Simulation summary

AgCoY2C (space group P4/mmm) was studied in r2SCAN, where its nearest neighbours (Co–C) equals 1.82 Å, its nearest neighbours (Y–C) equals 2.51 Å and its nearest neighbours (Y–Ag) equals 3.10 Å.

Within r2SCAN, ZnPd2Hf (space group Pmmn) is found to have a nearest neighbours (Pd–Zn) of 2.70 Å and a nearest neighbours (Hf–Pd) of 2.73 Å.

Zn3PtY (space group P21/m) was studied in r2SCAN, where its nearest neighbours (Pt–Zn) equals 2.57 Å, its nearest neighbours (Zn–Zn) equals 2.60 Å and its nearest neighbours (Y–Pt) equals 2.96 Å.

InAgHf (space group Pmmn) was studied in r2SCAN, where its nearest neighbours (Ag–In) equals 2.78 Å and its nearest neighbours (Hf–In) equals 2.98 Å.

Ca6Sr5Ba (space group C2/m) was studied in r2SCAN, where its nearest neighbours (Ca–Ca) equals 4.11 Å, its nearest neighbours (Ba–Sr) equals 4.13 Å and its nearest neighbours (Sr–Sr) equals 4.13 Å.

GaIn2RhSc3Ge2 (space group Amm2) was studied in r2SCAN, where its nearest neighbours (Rh–Ga) equals 2.56 Å, its nearest neighbours (Ga–Ge) equals 2.60 Å, its nearest neighbours (In–Ge) equals 2.69 Å, its nearest neighbours (Sc–Rh) equals 2.75 Å and its nearest neighbours (Sc–Ge) equals 2.89 Å.

Within r2SCAN+rVV10, Sn2ZrCl8 (space group C2/m) is found to have a nearest neighbours (Zr–Cl) of 2.41 Å and a nearest neighbours (Sn–Cl) of 2.64 Å.

ZnCdK2Cl6 (space group R-3) was studied in r2SCAN+rVV10, where its nearest neighbours (Zn–Cl) equals 2.45 Å, its nearest neighbours (Cd–Cl) equals 2.61 Å and its nearest neighbours (K–Cl) equals 3.10 Å.

ZrCe2Ca3N6 (space group C2/m) was studied in r2SCAN, where its nearest neighbours (Zr–N) equals 2.28 Å, its nearest neighbours (Ce–N) equals 2.40 Å and its nearest neighbours (Ca–N) equals 2.51 Å.

Pa2Br8F (space group Immm) was studied in r2SCAN+rVV10, where its nearest neighbours (Pa–F) equals 2.26 Å and its nearest neighbours (Pa–Br) equals 2.65 Å.

Within r2SCAN, YNb4N6 (space group Cmcm) is found to have a nearest neighbours (Nb–N) of 1.99 Å and a nearest neighbours (Y–N) of 2.37 Å.

Within r2SCAN, Co2Cr (space group Cmcm) is found to have a nearest neighbours (Cr–Co) of 2.46 Å and a nearest neighbours (Co–Co) of 2.48 Å.

SnIrLaH2 (space group P63/mmc) was studied in r2SCAN, where its nearest neighbours (Ir–H) equals 1.70 Å, its nearest neighbours (Sn–H) equals 2.65 Å and its nearest neighbours (La–H) equals 2.69 Å.

Fe7Sc3B2 (space group R-3m) was studied in r2SCAN, where its nearest neighbours (Fe–B) equals 2.08 Å, its nearest neighbours (Fe–Fe) equals 2.49 Å, its nearest neighbours (Sc–B) equals 2.88 Å and its nearest neighbours (Sc–Fe) equals 2.91 Å.

Pt4La2B (space group P21/m) was studied in r2SCAN, where its nearest neighbours (Pt–B) equals 2.04 Å, its nearest neighbours (La–B) equals 2.85 Å and its nearest neighbours (La–Pt) equals 3.05 Å.

Ir2YbSi2 (space group I4/mmm) was studied in r2SCAN, where its nearest neighbours (Ir–Si) equals 2.39 Å and its nearest neighbours (Yb–Si) equals 3.12 Å.